DFT results

When wurtzite LaN in #186 is calculated with r²SCAN+rVV10, the net magnetization is 0.00 μB/atom.
When Pb2InI5 in #140 is calculated with r²SCAN+rVV10, the net magnetization is 0.00 μB/atom.